{"formula": "WMo", "sg": "P4/nmm", "case": "(100) surface, 4.4 Å film", "xc": "N12", "remark": "doubtful", "near-Fermi-level density of states (DOS, window half-width ≈ 0.2 eV) [states/eV per atom]": 0.930}
{"formula": "ordered SnSSe₀.₇₅Te₀.₂₅", "sg": "Pm, No. 6", "xc": "HSEsol", "near-Fermi-level density of states (DOS, window half-width ≈ 0.4 eV) [states/eV per atom]": 0.048}
{"formula": "TiIrCo₂", "sg": "P4/mmm, No. 123", "case": "neutral Co on the Ir site (Co_Ir), 32-atom cell, chemical potentials of the pure elements", "xc": "PET-OMat-S (machine-learned potential)", "formation enthalpy [eV]": 0.80}
{"formula": "(11-20) KScO₂ surface", "sg": "P6₃/mmc, No. 194", "case": "6.4-Å-thick slab", "xc": "HSE12", "EA [eV]": 0.65}
{"formula": "TaNbW2Co12", "sg": "P3m1", "case": "neutral W vacancy (site 2 of 2), 48-atom cell", "xc": "r2SCAN+rVV10", "near-Fermi-level density of states (DOS, window half-width ≈ 0.4 eV) [states/eV per atom]": 0.683, "electron spin polarization in an energy window around EF [%]": -42.88, "net spin magnetic moment per cell [Bohr magnetons]": 23.44, "largest atomic spin magnetic moment [Bohr magnetons]": 1.384}
{"formula": "ordered In₀.₅Ga₀.₅S₀.₃₇₅Se₀.₆₂₅", "sg": "P3m1, No. 156", "case": "neutral In-site vacancy (V_In) (site 4 of 4), 48-atom simulation cell", "xc": "LDA", "computed energy gap between occupied and unoccupied states [eV]": 0.000}
{"formula": "HfSnO₄", "sg": "Pnc2, No. 30", "xc": "r2SCAN0", "computed bandgap energy [eV]": 6.08}
{"formula": "Ti₂Rh", "sg": "Cmcm, No. 63", "case": "neutral Ti-site vacancy (V_Ti) (next to 6 Rh and 8 Ti), 36-atom simulation cell", "xc": "HSE06", "near-Fermi-level density of states (DOS, window half-width ≈ 0.4 eV) [states/eV per atom]": 0.585}
{"formula": "ScZrAl", "sg": "I4mm", "case": "(100) surface, 11.0 Å film", "xc": "r2SCAN", "specific surface energy [J m⁻²]": 1.78}
{"formula": "Fe₄Zn₃", "sg": "I4/mmm, No. 139", "xc": "HSE06", "computed bandgap energy [eV]": 0.00}
{"formula": "Li2Sn3PbCl10", "sg": "P1", "xc": "PBEsol", "mean interatomic distance between lead and its 6 nearest neighbouring atoms [Å]": 2.867}
{"formula": "La₃PdGe₃", "sg": "Imm2, No. 44", "case": "neutral La-site vacancy (V_La) (next to 5 Ge and 2 Pd), 35-atom simulation cell", "xc": "optPBE-vdW", "near-Fermi-level density of states (DOS, window half-width ≈ 0.4 eV) [states/eV per atom]": 0.753}